Computed values

PET-OMat-S (machine-learned potential) run on AlGa2In2P5 (R3m) finished: lowest zone-centre optic mode frequency (negative when imaginary) = 41.52 cm-1
PET-OMat-S (machine-learned potential) run on ThSi (P63/mmc), +3% uniaxial strain along [0001] finished: lowest zone-centre optic mode frequency (negative when imaginary) = 66.87 cm-1
PBE+D3 run on CsPbBr2I (P4/mmm), -0.8% biaxial strain in the (100) plane finished: lowest zone-centre optic mode frequency (negative when imaginary) = 13.29 cm-1
PBE+D3(BJ) run on ZrS2 (P-3m1) finished: lowest zone-centre optic mode frequency (negative when imaginary) = 157.6 cm-1
PET-MAD-S 1.6 (machine-learned potential) run on ordered In0.5Al0.5N (P3m1) finished: lowest zone-centre optic mode frequency (negative when imaginary) = 70.71 cm-1
PET-OMat-S (machine-learned potential) run on In2Ni3Ag3Sb2 (Pmm2) finished: lowest zone-centre optic mode frequency (negative when imaginary) = -26.71 cm-1
GFN1-xTB (tight binding) run on Si3C (P-4m2), +1.2% equibiaxial strain in (001) finished: lowest zone-centre optic mode frequency (negative when imaginary) = 181.2 cm-1
PET-OMat-S+D3(BJ) (machine-learned potential) run on ScIn2N3 (Cmc21) finished: lowest zone-centre optic mode frequency (negative when imaginary) = 98.44 cm-1
GGA-PBEsol run on rhombohedral RbGeI3 (R3m) finished: lowest zone-centre optic mode frequency (negative when imaginary) = 21.00 cm-1
LDA+U run on GeTiO4 (Cmmm) finished: lowest zone-centre optic mode frequency (negative when imaginary) = 137.6 cm-1
GGA-PBEsol run on TiS2, sheet finished: lowest zone-centre optic mode frequency (negative when imaginary) = 178.6 cm-1
PET-OMat-S (machine-learned potential) run on CuHfTiAs3 (Pmm2) finished: lowest zone-centre optic mode frequency (negative when imaginary) = 65.20 cm-1